Simulation summary

crystal & space group & system & functional & remark & result \\
\hline
binding of the HO$_2$⁻ anion to [Zn(H$_2$O)$_6$]²⁺ yielding [Zn(HO$_2$)(H$_2$O)$_5$]⁺ + H$_2$O in water & - & ligand, in any protonation state: peroxide & ωB97M-V/SMD//B3LYP-D4 with 12 explicit outer waters plus a DLPNO-CCSD(T) correction found without them & the same calculation in ωB97M-V/SMD missed its lab check; the method's mean absolute error on like measurements is 2.3 log units & log10 of the stability constant at 25 °C 5.2 \\
4H-silicon carbide & - & vacancy-mediated B diffusion on the Si sublattice, path: the lowest for long-range travel within one plane, charge 0 & DFT-r2SCAN & a rival form or path lies close; the supercell may bias an open shell's anisotropy; not checked against measurements & migration energy E$_m$ at ΔV/V$_0$ = -1.5% (hydrostatic) 6.661 eV; migration energy E$_m$ at ΔV/V$_0$ = +1.5% (hydrostatic) 6.068 eV; migration barrier E$_m$ (ε$_{biaxial}$ = -2%, (001) plane) 6.863 eV; migration barrier E$_m$ (ε$_{biaxial}$ = +2%, (001) plane) 5.795 eV; diffusion barrier for the most favourable orientation under uniaxial [100] loading, strain -1% 6.455 eV; diffusion barrier for the most favourable orientation under uniaxial [100] loading, strain +1% 6.174 eV \\
dangling bond on a silicon atom with two nitrogen and one oxygen nearest neighbors, in the vicinity of the Si$_2$N$_2$O/Si(001) interface & - & 3.5 Å into the amorphous Si2N2O from interface 1, total charge 0, reaction: Si• + HF → Si-F + H & r²SCAN + transition-state theory with a kT/h prefactor & one path at one site in one model; the released atom ends up bonded, not free; an end point may not be fully relaxed; not checked against measurements & log10(k$_f$/s⁻¹) with zero-point energy correction at 125 °C 3.7; log10(k$_f$/s⁻¹) with zero-point energy correction at 400 °C 7.7; log10(k$_{rev}$/s⁻¹) with zero-point energy correction at 125 °C -6.2; log10(k$_{rev}$/s⁻¹) with zero-point energy correction at 400 °C 1.8 \\
A15 trimolybdenum silicide & Pm$\bar{3}$n, cubic & - & r²SCAN + Boltzmann transport & this method missed its lab check & electron-phonon resistivity ρ$_e$-ph at T = 295 K 13.0 uOhm cm; electron-phonon resistivity ρ$_e$-ph at T = 373 K 17.0 uOhm cm; electron-phonon resistivity ρ$_e$-ph at T = 673 K 32.0 uOhm cm \\
rock-salt TaC & Fm-3m & Mo on Ta's site & DFT-PBEsol & not checked against measurements & relaxation volume -1.4 Å^3; slope of the defect formation energy versus biaxial strain in the (001) plane (tensile positive) 51 meV/%; slope of defect formation energy vs. axial tensile strain, uniaxial stress in the [100] direction 22 meV/% \\
bare Rh(111) slab & - & surface Rh atom (bonded to 9 Rh, and to Sn of the adsorbate; level with the adsorbate-free surface's top heavy atom; one of 2 alike) beside intact adsorbed Sn(NMe2)4, coverage 1.01 per nm² & r²SCAN on r²SCAN+rVV10 geometries & partly dissociated, with a bond stretched by over 18%; at best metastable, as a reacted form is lower & ground-state Bader charge of Rh -0.17 e; Rh Bader charge (core-hole state, incl. hole charge) -0.26 e \\
gas-phase reaction TeBr2 + NH3 → TeBr(NH2) + HBr & - & - & ωB97M(2)//PBE0-D3(BJ) & not checked against measurements; the barrier from the reactants' complex may be much higher & one-step activation enthalpy at 298 K relative to the separated reactants 112.2 kJ mol⁻¹ \\
polar orthorhombic (Pca21) ZrO2 with In on 6.25% of the cation sites and compensating vacancies on 1.56% of the O sites & - & (001) film at +2% biaxial strain, one quasi-random Zr30In2O63 cell, single domain, axis 1 the long one and 3 along the polarization as counted from fluorite & r²SCAN+rVV10 & not checked against measurements & stiffness coefficient C44 76 GPa; stiffness coefficient C55 62 GPa; stiffness coefficient C66 90 GPa \\
SiI$_2$ loss from the ring (cyclo[CH(SiI$_2$)CHCHCHCH]* → (Cp)* + SiI$_2$*) on the Si-terminated (011) face of PtSi with axes b < a < c & - & - & r²SCAN+rVV10//rev-vdW-DF2 & not checked against measurements & ΔE of reaction with adsorbates at infinite separation 0.62 eV \\
amorphous In-Ga-Zn oxide (In:Ga:Zn = 3:1:1) & - & O atom (bonded to 1 In and 2 Ga; 3.03 Å from the defect) at interstitial H (charge +1; as a hydroxyl; nearest metals In at 2.6 Å, In at 2.6 Å, In at 3.0 Å, Ga at 3.2 Å and In at 3.8 Å) & DFT-r2SCAN & not checked against measurements; a learned potential made the glass; without the cell's charged background, about 0.2 eV higher per unit of positive charge; with the core hole its sign may differ & initial-state O 1s core-level shift (CLS) from the mean O binding energy in the defect-free film 0.24 eV; defect-induced initial-state shift in the O 1s binding energy of the same atom 0.05 eV \\
OH on S's site in free-standing monolayer 1T-ZrS2 & - & - & DFT-HSE06 & depends on the cell's size; the carrier is lower when delocalised; such values missed their lab check & (0/-1) acceptor level above the valence band 2.22 eV; (0/-1) acceptor level below the conduction band -0.16 eV; vacuum-referenced (0/-1) charge transition level -4.89 eV \\
wurtzite GaN with Be on 8.33% of the cation sites and O on 8.33% of the anion sites & - & stress-free, one quasi-random Ga44Be4N44O4 cell, uniform polarization reversal through the layered hexagonal structure & DFT-PBEsol & the same calculation in r2SCAN+rVV10 missed its lab check; real films switch at far lower fields & intrinsic coercive field from max. dE/dP along the path, forward switching 34.3 MV/cm; intrinsic coercive field for backward switching, from the steepest slope of the energy path 34.6 MV/cm \\
amorphous In-Zn oxide (In:Zn = 5:1) & - & In atom (neighbours O at 2.06, 2.07, 2.13 and 2.16 Å; H at 1.83 Å; nearest metal Zn at 3.04 Å; 1.83 Å from the defect) at an O vacancy holding two H (charge 0; as two H on metals; the missing O was bonded to 3 In; nearest metals In at 2.0 Å, In at 2.1 Å, In at 2.3 Å, In at 2.8 Å and In at 3.3 Å) & HSE06 ΔSCF on r²SCAN geometries & not checked against measurements; a learned potential made the glass & In 3d XPS binding energy shift vs. the mean over In atoms in the defect-free film 0.01 eV \\
NO adsorbed on Mo/N-terminated β-Mo2N(001) & - & - & optB88-vdW//rev-vdW-DF2 & the same calculation in rev-vdW-DF2 missed its lab check on binding energies & free energy of adsorption with harmonic vibrational contributions at 200 °C and 10 Pa -2.47 eV; free energy of adsorption with harmonic vibrational contributions at 300 °C and 10 Pa -2.20 eV; free energy of adsorption with harmonic vibrational contributions at 400 °C and 10 Pa -1.94 eV \\
bare NiAl(110) & - & C atom (bonded to 3 H and Al; one of 2 alike) of intact adsorbed AlMe3, coverage 1.08 per nm² & PBEsol ΔSCF on r²SCAN+rVV10 geometries & not checked against measurements & C 1s XPS chemical shift vs. gas-phase Al(CH3)3 (its C bonded to 3 H and Al), corrected by adding the work function of the surface without the adsorbate -1.85 eV \\
hcp ruthenium & P6$_3$/mmc, hexagonal & (0001) top surface, current along [11-20], single crystal with fully diffuse surfaces & r²SCAN + a Boltzmann size-effect model & - & 295 K resistivity of a 5 nm-thick film 10.6 uOhm cm; 295 K resistivity of a 10 nm-thick film 8.93 uOhm cm; 295 K resistivity of a 20 nm-thick film 7.97 uOhm cm \\